Computed values

formula  system  functional  remark  result
(01-12) facet of InF₃  ligand transfer F* + TiCl4 → Cl* + TiFCl3, which hands Cl to a top In atom (originally bonded to 6 F; already with 1 Cl in place of as many F), 1.17 nm² surface cell  ωB97M-V//r²SCAN+rVV10  not checked against measurements  adsorption energy before reaction (negative if bound) -1.77 eV; overall reaction energy, separated reactants to separated products -0.24 eV
LiF(100)  ligand transfer F* + SiH4 → H* + SiH3F, which hands H to a top Li atom (originally bonded to 5 F), 1.18 nm² cell  r²SCAN+rVV10  not checked against measurements  adsorption energy before reaction (negative if bound) -0.23 eV; energy of reaction from isolated reactants to desorbed products, with the surface in its most stable structure found 1.51 eV
chlorinated α-Al₂O₃(0001) with 5.1 terminal Cl and 5.1 bridging OH per nm²  reaction O-H* + HfCl4 → O-HfCl3* + HCl (first ligand exchange), 1.37 nm² supercell  RPBE//r²SCAN+rVV10  not checked against measurements  reactant adsorption energy (negative if bound) 0.95 eV; overall reaction energy ΔE (isolated reactants → isolated products) 2.86 eV; reaction energy ΔE at the best site sampled, with reactants and products at infinite separation 3.20 eV; reaction energy from isolated reactants to adsorbed products (before desorption) 3.91 eV
clean anatase TiO₂ (001) slab  etch step COF2(g) → COF (on 1 O and 1 Ti) + F (on 1 Ti) (COF2 breaking its C-F bond), 1.28 nm² surface cell  HSE06-D3(BJ)//r²SCAN+rVV10  not checked against measurements; the adsorbed state is a chemically bound adduct; the path starts from an adduct; the surface is metastable, as it has a lower form  adsorption energy before reaction (negative if bound) -2.63 eV
clean InAs(110) surface  reaction Te(C2H5)2(g) → TeC2H5* + C2H5* (dissociative adsorption; TeC2H5 goes to the In atom and C2H5 to the As atom) at two bonded surface atoms (bare In and bare As), 1.57 nm² surface cell  ωB97M-V//r²SCAN+rVV10  not checked against measurements  adsorption energy before reaction (negative if bound) -1.38 eV; E_rxn (product vs. separated reactants) -1.62 eV
Si(100)-(2×1), with one H on each dimer atom  etch step (*Si)2(*SiH)Si• + CH3F(g) → (*Si)2(*SiH)SiF + CH3(g) (the dangling bond taking F from CH3F), 1.18 nm² cell  rev-vdW-DF2//r²SCAN+rVV10  not checked against measurements  reactant adsorption energy (negative if bound) -0.22 eV; overall reaction energy (isolated reactants to isolated products) -0.77 eV; reaction energy from separated reactants to adsorbed products -0.91 eV; desorption energy of the gas-phase product 0.14 eV
(0001) surface of β-Si₃N₄ covered with NH₂ (6.0 nm⁻²) and NH (6.0 nm⁻²)  reaction N-SiH(NMe2)2* + N → N-SiH(NMe2)(NMeCH2)* + NH (hydrogen abstraction by a radical; following N-H* + SiH(NMe2)3 → N-SiH(NMe2)2* + HNMe2; the grafted Si is bonded to one NH of the surface), 1.50 nm² supercell  HSE06-D3(BJ)//r²SCAN+rVV10  not checked against measurements; no other adsorption site was searched  reactant adsorption energy (negative if bound) -0.08 eV
hydroxylated (101) surface of α-cristobalite SiO₂, 4.9 OH nm⁻², all single silanols  reaction O-Sb(OEt)2* + Se(SiMe3)2 → O-Sb(OEt)(Se(SiMe3))* + SiMe3(OEt) (ligand swap with a co-reactant; following O-H* + Sb(OEt)3 → O-Sb(OEt)2* + EtOH; the grafted Sb is bonded to one O of the surface), 1.63 nm² surface cell  HSE06-D3(BJ)//r²SCAN+rVV10  not checked against measurements  adsorption energy before reaction (negative if bound) -0.97 eV; reaction energy ΔE, separated reactants → separated products -0.82 eV; reaction energy from separated reactants to adsorbed products, before desorption -0.61 eV